Formula & Symmetry & System & Functional & HSE06 band gap of the underlying bands, including spin–orbit coupling [eV] \\
\hline
LuSbTe₃ & No. 166 & temperature: 600, bands: hse06, carriers: holes, doping: 19 & r2SCAN's bands fitted to HSE06's (with spin-orbit coupling) & 0.49 \\
Cu₂ZnGeTe₄ & No. 7 & temperature: 600, bands: hse06, carriers: holes, doping: 19 & r2SCAN's bands fitted to HSE06's (with spin-orbit coupling) & 0.42 \\
alpha-SnS & No. 62 & temperature: 300, bands: hse06, carriers: holes, doping: 19 & r2SCAN's bands fitted to HSE06's (with spin-orbit coupling) & 1.16 \\
Ca₄SbBr₅ & No. 10 & - & r2SCAN's bands fitted to HSE06's (with spin-orbit coupling) & 2.05 \\
chalcopyrite MgSnSb₂ & - & temperature: 900, bands: hse06, carriers: holes, doping: 19 & r2SCAN's bands fitted to HSE06's (with spin-orbit coupling) & 0.79 \\
Zn₂Sn₃Te₅ & No. 160 & temperature: 600, bands: hse06, carriers: electrons, doping: 19 & r2SCAN's bands fitted to HSE06's (with spin-orbit coupling) & 0.43 \\
KSnSb & No. 186 & temperature: 600, bands: hse06, carriers: electrons, doping: 19 & r2SCAN's bands fitted to HSE06's (with spin-orbit coupling) & 0.65 \\
LaP & No. 194 & - & r2SCAN's bands fitted to HSE06's (with spin-orbit coupling) & 0.16 \\